Crystal  Space group  System  Method  Remark  Result
the aqueous equilibrium [TaO(OH)3(H2O)2] + H3PO4 ⇌ [Ta(HPO4)(OH)3(H2O)2] + H2O  -  ligand, in any protonation state: phosphate  PBE0-D3(BJ)/SMD//B3LYP-D4 with no outer waters  not checked against measurements, and ωB97M-V/SMD's mean absolute error on binding constants is 8.1 log units  log10 of the equilibrium constant at 25 °C 8.8
dissociative attachment of a free electron to RuCl3(NH2) (gas phase, products RuCl2(NH2)⁻ and Cl)  -  -  ωB97M-V//ωB97X-D3(BJ)  not checked against measurements  thermochemical threshold energy at 0 K -0.09 eV
unsupported (-111) nanosheet comprising 6 cationic layers of m-HfO2 (P21/c)  -  bare, doped with 1 La for Hf and 1 F for O per 44 Å² cell, dopants in the second cation layer  r2SCAN+rVV10  not checked against measurements  mean effective coordination number of La 6.7; mean bond length of La 2.360 Å; mean Bader charge of La 2.14 e; mean number of cations bound to F 3; mean bond length of F 2.250 Å; mean Bader charge of F -0.78 e
gas-phase dissociative ionization e⁻ + Hf(OMe)4(OH2) → Hf(OMe)3(OH2) + OCH3⁺ (rearranged) + 2 e⁻  -  -  B2GP-PLYP-D3(BJ)//ωB97X-D3(BJ)  not checked against measurements  thermochemical threshold energy at 0 K 12.40 eV
gas-phase reaction Ta(NEt)(NEtMe)3 → Ta(NEt)(NEtMe)2 + NEtMe  -  -  a collision-limit estimate on ωB97M(2)//PBE0-D3(BJ)  not checked against measurements  log10 of an upper bound on the high-pressure rate constant in s⁻¹ (200 °C) -21.8; log10 of an upper bound on the high-pressure rate constant in s⁻¹ (300 °C) -14.4; log10 of an upper bound on the high-pressure rate constant in s⁻¹ (400 °C) -9.1
reaction 1/3 Ru3(CO)12(g) + 4 N2O(g) → Ru(s) + 4 CO2(g) + 4 N2(g)  -  -  rev-vdW-DF2  this method missed its lab check, putting depositions too far uphill  electronic reaction energy -10.68 eV; reaction free energy with each gas at 1 bar (200 °C) -13.14 eV; reaction free energy with each gas at 1 bar (300 °C) -13.62 eV; reaction free energy with each gas at 1 bar (400 °C) -14.10 eV
aqueous conversion of H3PO4 and Si(OH)2(NHSiH3)(CH2SiH3) into SiH3(NH2) and Si(OH)2(CH2SiH3)(OP(O)(OH)2)  -  in pure water, 1 M undissociated molecules, continuum solvation only  ωB97M-V/C-PCM//B3LYP-D4  checked against only a few measurements  Gibbs energy of reaction at 25 °C -42.5 kJ/mol
the reaction Ir(MeCp)(chd)* → Ir(chd)* + (MeCp)* on Ir(111) precovered with 5.0 O per nm²  -  1.61 nm² cell, chd: 1,3-cyclohexadiene  r2SCAN+rVV10//rev-vdW-DF2  the same calculation in rev-vdW-DF2 missed its lab check on clean surfaces' barriers; the barrier may be too high, as the path starts above the reactants' lowest state; any barrier to entering the layer is left out; DFT didn't follow the whole path  energy of the transition state relative to the gas-phase reactant -0.93 eV
cobalt replacing aluminum at a Σ5 (310)[001] symmetrical tilt boundary in CsCl-structured NiAl  -  GB solute coverage = 1.29 atoms nm⁻²  r2SCAN  not checked against measurements  segregation energy from the same sort of site in bulk NiAl (negative if bound) (most stable site) -0.36 eV
W  Im-3m  free-standing 0.67 nm thick (110) film, 3 atomic layers, with 7 O atoms/nm² adsorbed in an ordered layer on the top face, 300 K, current along [001]  RPBE on rescaled r2SCAN geometries  not checked against measurements  ballistic conductance per width 7.91 G₀/nm; ballistic conductance per cross-sectional area 0.904 ×10¹⁵ S/m²; ratio to the bulk's ballistic conductance per area 1.00; ratio to the bulk's conductivity (at the same constant relaxation time) 0.621; ratio to the clean film's ballistic conductance (along the same crystal direction) 0.691
polar tetragonal (P4mm) BaTiO3(001) slab between the (001) faces of two short-circuited vanadium electrodes  -  16 cation planes thick, ending in TiO2 below and BaO above, bcc V strained to fit the film, abrupt single-domain model, polarized away from the top interface, at the interface that the polarization points away from  r2SCAN+rVV10  not checked against measurements; the electrode is strained by up to 5.9%  distance from the film's outermost cations to the electrode's first plane 2.62 Å; buckling of the electrode's first plane 0.55 Å; Bader charge of the nearer half of the electrode 2.18 e/nm²; mean Bader charge of the film's outermost O -1.30 e; greatest height of the film's O beyond its outermost cations 0.54 Å
gaseous Si(nPr)Cl  -  name: chloro(propyl)silicon  ωB97M-V//ωB97X-D3(BJ)  -  Si 3p share of the orbital emptied by vertical ionization 38 %; Si 3s share of the orbital emptied by vertical ionization 22 %; C 2p share of the orbital emptied by vertical ionization 20 %; Cl 3p share of the orbital emptied by vertical ionization 12 %; root-mean-square radius of the orbital emptied by vertical ionization 1.9 Å
amorphous SiO2 with 4.1 OH/nm²  -  reaction O-[C3H9Si]* + Ru(dmpd)2 → O-Ru(dmpd)* + [C3H9Si]dmpd (Ru(dmpd)2 = bis(2,4-dimethylpentadienyl)ruthenium) at a full inhibitor layer of (dimethylamino)trimethylsilane (bound by SiMe3(NMe2) + H* → SiC3H9* + C2H7N; 2.8 per nm²), less one molecule per cell,, lateral cell area: 1.45 nm²  ωB97M-V//r2SCAN+rVV10  not checked against measurements; from a constrained structure, not a true saddle; one patch of a glass that a learned potential made; the slab has a lower form  transition-state energy (relative to the separated reactants) 1.94 eV; activation barrier (from the adsorbed state) 2.79 eV
shorted metal-ferroelectric-metal structure of Pca2_1 Hf0.5Zr0.5O2(001) with Mo(110) as top and bottom electrodes  -  8 cation planes thick, ordered alloy, bcc Mo strained to fit the film, abrupt single-domain model, polarization counted from cubic fluorite, with 1/6 O removed for each outermost cation at its top interface, polarized toward the top interface  RPBE on r2SCAN+rVV10 geometries  the same calculation in HSE06 missed its lab check  electron barrier (interface that the polarization points away from) 1.47 eV; electron barrier (interface that the polarization points toward) 1.34 eV; hole barrier (interface that the polarization points away from) 2.69 eV; hole barrier (interface that the polarization points toward) 2.83 eV
AlH(N(CH3)3) on Al3Ti(110), Al termination  -  -  rev-vdW-DF2  -  shortest bond from adsorbate Al to surface Ti 2.59 Å; shortest bond from adsorbate Al to surface Al 2.62 Å; shortest bond from adsorbate H to surface Al 1.89 Å; Al-N bond length within the adsorbate 2.08 Å; C-N bond length within the adsorbate 1.49 Å; Al-H bond length within the adsorbate 1.74 Å
the gas-phase protolysis RuF5 + N2H4 → Ru(NH2NH)F4 + HF  -  -  ωB97X-D3(BJ)  spin-contaminated  reaction entropy at 298 K and 1 bar -16.3 J/(mol K); zero-point contribution to the reaction enthalpy -10.5 kJ/mol
vitreous Hf2Si2O5N2  -  reaction Hf-O + HF → Hf-F + H-O of one molecule with one Hf-O bond, at one 1.89 Å bond picked as typical, with the attacked Hf bonded to 3 O and 2 N, and the leaving O to 1 Si and 1 Hf at an angle of 157° to the bond  rev-vdW-DF2 on r2SCAN+rVV10 geometries  the same calculation in r2SCAN+rVV10 missed its lab check on reaction energies; a learned potential made the glass; the search is unsure in glasses with a metal; the attacked bond doesn't fully break  reaction energy (from the free gas and the empty glass, negative if favourable) -0.16 eV
gaseous Ti(OEt)2⁻  -  doublet, anion of: diethoxotitanium  r2SCAN-D4//ωB97X-D3(BJ)  -  electronic energy of the quartet relative to the doublet 0.33 eV
tetragonal (P42/nmc) ZrO2 with Dy on 6.25% of the cation sites and compensating vacancies on 1.56% of the O sites  -  stress-free, one quasi-random Zr30Dy2O63 cell  r2SCAN+rVV10  this method missed its lab check  energy relative to the polar Pca21 phase -3.1 meV per formula unit
tungsten carbide  No. 187  random distribution of N on the C sublattice, 6% of C sites, equivalent to 2.9 per 100 total lattice sites  PBEsol  -  root-mean-square displacement of the atoms from their lattice sites 0.00 Å; largest principal strain against the perfect crystal at equal volume (in any cell, uncertain by up to 2 points) 0.1 %
one Na atom on substrate-free graphene with a hexagonal six-atom vacancy whose 6 undercoordinated edge atoms are exchanged for O  -  -  HSE06+rVV10 on r2SCAN+rVV10 geometries  the same calculation in r2SCAN+rVV10 missed its lab check  binding energy (at its deepest site, against the free atom, positive if bound) 1.69 eV; energy relative to an adatom on the pristine sheet (at its deepest site) -0.90 eV
Sc/F co-doped SrHfO3 perovskite (1 Sc replacing Hf and 1 F replacing O per 8 f.u.)  -  most stable of the configurations tested, unstressed, P1 space group  LDA  not checked against measurements  theoretical band gap 4.09 eV
gallium(III) arsenide  -  P atom occupying a Ga lattice site (P_Ga), in the q = +2 charge state  r2SCAN  such values missed their lab check; one k-point can split like atoms by about 0.3 eV  initial-state As 3d binding-energy shift from the perfect crystal (mean over 4 atoms 2.4 Å from the defect's centre) 1.25 eV
gaseous WOI⁺  -  triplet, cation of: iodooxotungsten  PBE0-D3(BJ)//ωB97X-D3(BJ)  the singlet is spin-contaminated, so the true gap is probably about twice this  electronic energy of the singlet relative to the triplet 0.34 eV
HCHO* dissociation to CH2* + O* on Ni-terminated δ-Ni2Si(100) (cell axes ordered b < a < c)  -  -  harmonic transition-state theory on RPBE//rev-vdW-DF2  -  log10 of the forward rate constant in s⁻¹ (200 °C) 5.9; log10 of the forward rate constant in s⁻¹ (300 °C) 7.2; log10 of the forward rate constant in s⁻¹ (400 °C) 8.1; log10 of the backward rate constant in s⁻¹ (300 °C, per site at unit coverages) 2.8; log10 of the reaction probability per collision from the gas (300 °C) -6.4
pristine Cu(100)  -  reaction BuSH → SBu* + H* (by S-H scission; BuSH = butanethiol), lateral cell area: 1.01 nm²  r2SCAN+rVV10  -  S-H distance at the transition state (a bond that the reaction breaks) 1.65 Å; lower bound on the transition state's imaginary frequency 783 cm-1; zero-point correction to the transition-state energy (relative to the separated reactants) -0.14 eV
ZrAl  No. 63  Zr monovacancy (V_Zr)  RPBE + transition-state theory with r2SCAN vibrations  the same calculation in r2SCAN missed its lab check on diffusion in compounds; its lowest form is Al vacancy plus Al on Zr's site  log10 of the defect's own diffusion coefficient in cm²/s at 300 °C (along a) -16.0
wz-AlN:Zn,Si with 8.33% Zn and 8.33% Si as percentages of all cation sites  -  (0001) film, +1% epitaxial strain, one Al40Zn4Si4N48 SQS supercell, single-domain state  r2SCAN+rVV10  not checked against measurements  piezoelectric constant e33 1.58 C/m²; piezoelectric constant e31 -0.51 C/m²; piezoelectric constant e15 -0.25 C/m²; piezoelectric constant e31,f of a clamped film -0.99 C/m²
NaCl-type Al0.75Sc0.25N with La substituting 8.33% of the cations  -  σ = 0, single SQS configuration, Al32Sc12La4N48  PBEsol  not checked against measurements  lattice constant a 4.321 Å
neutral loss of O2 on electron ionization of gaseous CF3OO (products: CF3⁺ + O2 + 2 e⁻)  -  parent molecule: trifluoromethylperoxyl radical  r2SCAN-D4//ωB97X-D3(BJ)  not checked against measurements  thermochemical threshold energy at 0 K 10.54 eV
the reaction Al(N(CH3)2)F2* → Al(N(CH3)2)F* + F* on Al/Rh-terminated RhAl(110)  -  -  optB88-vdW//rev-vdW-DF2  the same calculation in rev-vdW-DF2 missed its lab check  activation barrier from the adsorbed reactant 0.79 eV; energy of the transition state relative to the gas-phase reactant -1.72 eV
Al(CH3CH(CH2)CH3)2Cp adsorbed on Al-terminated RuAl(100)  -  -  RPBE//rev-vdW-DF2  the same calculation in rev-vdW-DF2 missed its lab check  formation energy (against Al(CH3CH(CH2)CH3)2Cp(g)) 0.12 eV; formation energy (against Al(s), CH4(g) and H2(g)) 12.97 eV